Task: estimate the PBE0-D3(BJ)//ωB97X-D3(BJ) result for the gas-phase reaction Ru(dmpd)2 + C6H5OH → Ru(OC6H5)(dmpd) + Hdmpd (second reactant: a molecular model of a phenolic hydroxyl; surface modeled: an oxidised carbon mask, or a resist; Hdmpd: 2,4-dimethyl-1,3-pentadiene, dmpd: 2,4-dimethylpentadienyl) (remark: not checked against measurements; the saddle lies below the separated products; part of the path wasn't followed, so the barrier may be higher).
Answer: enthalpy barrier at 298 K with respect to the free reactants on the singlet potential energy surface 51.0 kJ mol⁻¹

Task: estimate the r2SCAN-D4//ωB97X-D3(BJ) result for the gas-phase ligand-exchange reaction AlH(CH3)2 + SnCl4 → AlH(CH3)Cl + Sn(CH3)Cl3 (remark: not checked against measurements).
Answer: enthalpy barrier at 298 K with respect to the free reactants on the singlet potential energy surface -9.2 kJ mol⁻¹

Task: estimate the r2SCAN-D4//ωB97X-D3(BJ) result for the formation of PtH(CH2CHCH2)2(CH3) from Pt(CH2CHCH2)2 and CH4 by gas-phase oxidative addition (remark: the same calculation in ωB97M-V missed its lab check on activation energies).
Answer: enthalpy barrier at 298 K with respect to the free reactants on the singlet potential energy surface 168.5 kJ mol⁻¹

Task: estimate the ωB97M-V//ωB97X-D3(BJ) result for the isolated-molecule (gas-phase) reaction V(N(CH3)2)4 + HCOOH → V(N(CH3)2)3(HCOO) + HN(CH3)2 (remark: this method missed its lab check on activation energies).
Answer: enthalpic barrier at 298 K from infinitely separated reactants along the doublet reaction path -33.6 kJ mol⁻¹